First-principles data

LiH2N (space group Fddd)
functional: PBE+D3(BJ)
lowest optical-branch frequency at the BZ center (negative for an imaginary mode): -85.81 cm⁻¹
average high-frequency dielectric constant: 2.813
polarization-averaged long-wavelength refractive index: 1.677

tetraindium triselenide (space group Pnnm)
functional: DFT (PBEsol)
volume per atom: 27.0 Å^3/atom

Fe2Ni5 (space group C2/m)
functional: SevenNet-l3i5 (machine-learned potential)
E_form: -0.08 eV atom⁻¹

Ga7As6Sb (space group I-4m2), +1.6% biaxial strain in the (001) plane
functional: DFT (PBEsol)
strain energy E_s: 3.692 meV per atom
half-trace of the in-plane stress tensor (compression negative): 1.631 GPa

Au5Cu3Sn8 (space group P2/m)
functional: DFT (PBE)
electronic DOS in a window of about ±0.4 eV centered on the Fermi energy: 0.348 states/eV per atom

VTaC2 (space group R-3m)
functional: MACE-MPA-0 (machine-learned potential)
volume per atom: 10.1 Å^3/atom

Zn2STe (space group P-4m2), -1.5% biaxial strain in the (110) plane
functional: DFT (PBE)
m_e*: 0.12 m0

TlAu3S2 (space group C2/m)
functional: DFT (PBEsol)
remark: doubtful: it includes the strain energy of another functional's geometry
E_form: 0.02 eV atom⁻¹